Simulation summary

With r2SCAN, we obtain for the point defect F_i⁰ in NiRhF6 (P312, No. 149) (24-atom supercell, referenced to the pure elements) a formation enthalpy of 1.5 eV.
With AM05, we obtain for the point defect Vac_Sb⁰ in Ba4SbTe2Br (I4/mmm, No. 139) (40-atom supercell, referenced to the pure elements) (remark: doubtful) a formation enthalpy of 4.1 eV.
With optPBE-vdW, we obtain for a neutral Sn vacancy (site 3 of 3) in Sn3Ge4 (P-1) (28-atom cell, Ge-rich) (remark: doubtful: it includes the strain energy of another functional's geometry) a formation enthalpy of 1.2 eV.
With MACE-MPA-0 (machine-learned potential), we obtain for the point defect Ga_P⁰ (site 3 of 7) in Ga4Al4NP7 (Cm, No. 8) (32-atom supercell, referenced to the pure elements) a formation enthalpy of 2.0 eV.
Calculations on the point defect Vac_Ru⁰ in Sc3RuAg2 (P4/mmm, No. 123) (24-atom supercell, referenced to the pure elements) with HSE06 (remark: doubtful: it includes the strain energy of another functional's geometry) yield a formation enthalpy of 2.6 eV.
Calculations on the point defect Sn_Se⁰ in Sc4SnC2Se (P-6m2, No. 187) (32-atom supercell, referenced to the pure elements) with r2SCAN yield a formation enthalpy of 4.2 eV.
With MACE-MPA-0 (machine-learned potential), we obtain for the point defect O_i⁰ in Ba4Sn2Bi5 (P-1, No. 2) (33-atom supercell, referenced to the pure elements) a formation enthalpy of -3.4 eV.
Calculations on a neutral P vacancy (site 2 of 3) in GaAlPSb (P3m1) (48-atom cell, from the pure elements) with r2SCAN+D3(BJ) (remark: doubtful) yield a formation enthalpy of 2.8 eV.
Calculations on a neutral Ga-on-Al antisite in Y8GaAl2 (P-1) (33-atom cell, from the pure elements) with PET-OMAD-S (machine-learned potential) yield a formation enthalpy of -0.6 eV.
With r2SCAN, we obtain for the point defect Zr_Bi⁰ in Zr6GaBi2 (P-62m, No. 189) (27-atom supercell, referenced to the pure elements) a formation enthalpy of 3.2 eV.
Calculations on a neutral Pt vacancy (site 6 of 7) in Pt11In5 (P2/m) (32-atom cell, Pt-rich) with r2SCAN yield a formation enthalpy of 1.0 eV.
With r2SCAN, we obtain for a neutral Si vacancy (site 1 of 2) in RuCoNi2Si8 (I4/mmm) (24-atom cell, from the pure elements) a formation enthalpy of 1.9 eV.